bare Ru(0001), surface Ru atom (bonded to 9 Ru, and to 2 O of the adsorbate; 0.1 Å above the adsorbate-free surface's top heavy atom) beside the adsorbed product of the step RuO4 → RuO3* + O*, coverage 0.99 per nm² / RPBE ΔSCF on r2SCAN+rVV10 geometries (remark: its lab check passed, but had no case like this; the product may have lower forms) / core-level Ru 3d5/2 binding energy (from the Fermi level, calibrated to one measured line) 280.00 eV / core-level Ru 3d5/2 binding-energy shift (relative to the substrate's own line) 0.00 eV
decomposition of surface-bound MoOF3 to surface-bound MoF3 and oxygen adatom on Mo(110) / RPBE//rev-vdW-DF2 (remark: the saddle has no imaginary mode on a rigid slab; an earlier saddle may be higher) / activation barrier from the adsorbed reactant 0.45 eV
gaseous tris(trimethylsilyl)antimony (Sb(SiMe3)3), Sb atom (bonded to 3 Si), isolated molecule / PBEsol ΔSCF on r2SCAN+rVV10 geometries (remark: its lab check passed, but lacked some of these elements) / core-level Sb 3d5/2 binding-energy shift (relative to Sb bonded to 3 H in gaseous SbH3) -2.50 eV
amorphous In-Ga oxide (In:Ga = 3:1), O atom (bonded to 3 In at 2.08 to 2.13 Å), defect-free, quenched sample 2 / DFT-r2SCAN (remark: such values missed their lab check; a learned potential made the glass) / quadrupole coupling C_Q of ¹⁷O 4.93 MHz / field-gradient asymmetry η 0.54
gallium mononitride, point defect Sb_Ga, charge 0, atom: N with 4 Ga at 1.89 to 2.22 Å, 2.7 Å from the defect / DFT-r2SCAN / Bader charge of N (ground state) -1.63 e / change in the Bader charge of N (from the perfect crystal) -0.02 e
layered hexagonal (held flat) AlN with Ca on 8.33% of the cation sites and Si on 8.33% of the cation sites, clamped to the wurtzite phase's (0001) plane at -1% biaxial strain, one quasi-random Al40Ca4Si4N48 cell / DFT (LDA) (remark: not checked against measurements) / energy relative to the wurtzite film 509.3 meV per formula unit
Rh in place of one Ni atom 4.2 Å below the Al/Ni-terminated NiAl(110) surface / rev-vdW-DF2 (remark: this method missed its lab check on pure metals) / substitution energy (Rh taken from solid Rh, Ni returned to ferromagnetic solid Ni) -0.61 eV
low-density amorphous InGaZnO4 (4.75 g/cm³), O atom (bonded to 1 In, 1 Ga and 1 Zn; 3.31 Å from the defect) at an O vacancy (charge 0; the missing O was bonded to 1 In and 3 Zn; nearest metals Zn at 1.6 Å, In at 1.6 Å, Zn at 2.3 Å, Zn at 3.0 Å and Zn at 3.1 Å) / LAK on r2SCAN geometries (remark: such values missed their lab check; a learned potential made the glass; includes a lasting rearrangement of the glass) / quadrupole coupling C_Q of ¹⁷O 4.11 MHz